DFT results

| formula | symmetry | case | theory | remark | substitutional energy [eV] |
|---|---|---|---|---|---|
| GaAl3PAs3 | Pmm2, No. 25 | Ga-site Zn, substitution level 1/4 | LDA | doubtful: it includes the strain energy of another functional's geometry | 0.90 |
| Ni5InTe | P4/mmm, No. 123 | Te-site I, substitution level 1/4 | PBEsol | - | 1.21 |
| BaYBSe4 | P21/m, No. 11 | Ba-site Sr, substitution level 1/8 | AM05 | doubtful: it includes the strain energy of another functional's geometry | 0.42 |
| orthorhombic Cd2SnO4 | - | O-site Cl (5-fold site), substitution level 1/16 | optB86b-vdW | doubtful: it includes the strain energy of another functional's geometry | 2.22 |
| Sc3Te2Se2 | P-1, No. 2 | Sc-site Ga (next to 3 Se and 3 Te), substitution level 1/12 | HSE06 | - | 2.78 |
| VCo2Si3 | R3m, No. 160 | Co-site Fe (next to 5 Si and 3 V), substitution level 1/8 | HSE06 | - | 1.29 |
| Cd2Hg3Zn3S8 | P-4, No. 81 | Zn-site Bi (site 1 of 2), substitution level 1/6 | r2SCAN+D3(BJ)-ATM | - | 2.94 |
| Ag2CuAl | P4mm, No. 99 | Al-site Sn, substitution level 1/8 | r²SCAN | - | 1.08 |
| Cd4GeSe6 | Cc, No. 9 | Cd-site Li (site 2 of 4), substitution level 1/16 | r²SCAN | - | 0.16 |
| SrZn2O3 | Immm, No. 71 | Zn-site Hg, substitution level 1/18 | HSE06 | - | 3.42 |
| M-type LuTaO4 | C2/c, No. 15 | Ta-site Al, substitution level 1/4 | MACE-MPA-0 (machine-learned potential) | - | 5.35 |
| URu2Si2 | C2/m, No. 12 | U-site Zr, substitution level 1/6 | r²SCAN | doubtful: it includes the strain energy of another functional's geometry | -0.17 |
| Ti10Ge3Si3 | Amm2, No. 38 | Si-site Ga (site 2 of 2), substitution level 1/6 | PBEsol | - | 0.91 |
| NbWAlC | P-3m1 | Hg substituting for Al, 1 in 8 | PET-OMat-S (machine-learned potential) | - | 1.19 |
| CsCl-type PdIn | - | In-site Nb, substitution level 1/16 | PBEsol | - | 1.31 |
| L12 Ni3Fe | Pm-3m | Ge substituting for Ni, 1 in 24 | r2SCAN+rVV10 | doubtful: it includes the strain energy of another functional's geometry | 0.16 |
| A15 Ta3Sn | - | Sn-site Sb, substitution level 1/16 | r2SCAN+SOC | doubtful: it includes the strain energy of another functional's geometry | -0.35 |
| PtPdTe2Se2 | P21/c, No. 14 | Se-site Cl, substitution level 1/8 | LDA | doubtful: it includes the strain energy of another functional's geometry | -0.26 |
| trigonal LiNbO3 | - | Nb-site Pd, substitution level 1/8 | PBEsol | - | 10.13 |
| fluorite-type NiSi2 | - | Si-site Ir, substitution level 1/16 | PBEsol | - | 0.37 |
| HfTaS2Se2 | Cm, No. 8 | Se-site Bi (next to 3 Ta), substitution level 1/12 | optB88-vdW | doubtful: it includes the strain energy of another functional's geometry | 2.19 |
| weberite-type Ag2Te2O7 | - | Te-site Nb (site 2 of 2), substitution level 1/8 | PBEsol | - | -6.25 |
| Nb2MoSi2 | P4/mbm, No. 127 | Mo-site Ta, substitution level 1/6 | vdW-DF | doubtful: it includes the strain energy of another functional's geometry | -0.44 |
| MgCu2SiSTe3 | Cm, No. 8 | Te-site Sb (site 1 of 2), substitution level 1/12 | LDA | doubtful: it includes the strain energy of another functional's geometry | 1.06 |